Computed values

| Crystal | Symmetry | Method | Remark | Volume per atom [Å³/atom] |
|---|---|---|---|---|
| rhombohedral Lu2Mn3Fe | R-3m | r²SCAN | doubtful | 18.4 |